First-principles data

polar orthorhombic HfO2 in Pca2_1, orthorhombic, Mg_{Hf}-F_{O} associate, charge 0, spin 1/2, on the O site with 3 Hf at a mean 2.10 Å, about C1 symmetry, nucleus: Hf with 7 O at 2.02 to 2.24 Å, 2.24 Å from the atom with the most spin | r2SCAN on HSE06 geometries (remark: this charge is never the stable one; the electron may be partly the host's own; the isotropic part lacks core polarization) | ¹⁷⁷Hf Fermi contact hyperfine interaction: -15.5 MHz | ¹⁷⁷Hf dipolar HFC A_dip (A∥ = A_iso + 2A_dip): 0.27 MHz